Simulation summary

BaAuSbTe3 (No. 11) by r2SCAN+rVV10 -> elastic constant C11 40.0 GPa, elastic constant C12 28.1 GPa, elastic constant C13 26.1 GPa, elastic constant C22 75.1 GPa, elastic constant C23 20.0 GPa, elastic constant C33 66.6 GPa
Ca2GeS3 (No. 71) by DFT-r2SCAN -> m_e* 0.21 mₑ
Li5Zr3S8 (No. 166) by DFT-r2SCAN -> average Bader charge of Li 0.90 e, average Bader charge of Zr 2.13 e, average Bader charge of S -1.36 e
ScZr2Ru (No. 99) by DFT-r2SCAN -> Sc–Ru nearest-neighbor distance 2.77 angstrom, Zr–Ru nearest-neighbor distance 2.80 angstrom, nearest-neighbour Zr–Zr distance 3.13 angstrom
CeErTe3 (No. 63) by r2SCAN+rVV10 -> Er–Te nearest-neighbor distance 2.95 angstrom, Ce–Te nearest-neighbor distance 3.16 angstrom
CaFe2Si4O12 (No. 5) by r2SCAN+U -> bulk-to-shear modulus ratio 1.76, longitudinal elastic wave velocity (v_l) 7.75 km s⁻¹, transverse acoustic velocity 4.41 km s⁻¹, mean sound velocity v_m 4.90 km s⁻¹, Debye temperature 649 K, lower limit of lattice thermal conductivity 1.8 W m⁻¹ K⁻¹
Sc7SiS5 (No. 63) by DFT-r2SCAN -> ratio of absorption cross-section to particle volume for a small sphere suspended in water at wavelengths of 400 to 700 nm 32 μm²/μm³, ratio of absorption cross-section to particle volume for a small sphere suspended in water at wavelengths of 700 to 1350 nm 8.5 μm²/μm³
Ca2GaAlO5 (No. 46) by DFT-r2SCAN -> bulk-to-shear modulus ratio 1.93, longitudinal elastic wave velocity (v_l) 7.85 km s⁻¹, transverse acoustic velocity 4.34 km s⁻¹, mean sound velocity v_m 4.84 km s⁻¹, Debye temperature 638 K, lower limit of lattice thermal conductivity 1.8 W m⁻¹ K⁻¹